Computed values

- tetragonal AlCoFe2(100) surface [P4/nmm, tetragonal], slab: large: r²SCAN adsorption energy of O by r2SCAN -1.262 eV
- α-ThSi2-type lanthanum disilicide: r²SCAN mean energy of a set of vacancies 0.81 eV
- tetragonal BiLi [P4/mmm, tetragonal]: r²SCAN net moment 0.00 μB/atom
- ScMn4P2 [P42/mnm]: r²SCAN shear modulus 79 GPa, Young's modulus 187 GPa
- cesium silver antimony chloride double perovskite [Fm-3m, cubic]: G0W0 with the Bethe-Salpeter equation (from r2SCAN) energy of the lowest direct exciton by G0W0 and the Bethe-Salpeter equation 3.40 eV, calculated binding energy of the exciton that the optical gap counts 0.47 eV
- orthorhombic STi3(023) surface [Cmcm, orthorhombic]: r²SCAN work function 4.00 eV
- rhombohedral Al2C3Hf5 [R-3m, rhombohedral]: r²SCAN bulk modulus 156 GPa
- tetragonal CdHf2Rh3(001) surface [P4/mmm, tetragonal]: r²SCAN work function 3.81 eV
- orthorhombic CaCrO4Pr [Cmc21, orthorhombic]: r2SCAN+rVV10 (remark: 4f moments left out) net moment 0.00 μB/atom
- AlHf2N MAX phase: r²SCAN energy of formation -1.17 eV/atom
- monoclinic magnesium iodate (Mg(IO3)2) [P21, monoclinic]: r²SCAN energy of formation -1.02 eV/atom
- trigonal Cs2SSe(10-12) surface [P31m, trigonal]: r²SCAN surface energy 0.21 J/m2
- rhombohedral C2HfZr [R-3m, rhombohedral]: r²SCAN surface energy of the lowest termination of the easiest face 1.79 J/m², work function of the lowest termination of the easiest face 4.07 eV
- tetragonal B2CoMn2 [P4/mbm, tetragonal]: r2SCAN+rVV10 largest atomic moment 2.76 μB, magnetisation 1.79 T, size of the spin polarisation at Fermi level 52 %, lead of parallel spins over the best other order 93 meV per magnetic atom
- monoclinic Ba2O11P2TeZn2 [P21/c, monoclinic]: r²SCAN bulk modulus 54 GPa
- marcasite-type osmium ditelluride(101) surface: r²SCAN ionization energy 4.77 eV